- MnFe2Sn3 (Cmmm): AM05 magnetization M 1.03 Bohr magnetons per atom
- ZrGe (Cmcm): r2SCAN meta-GGA mean atomic volume 18.8 Å3/atom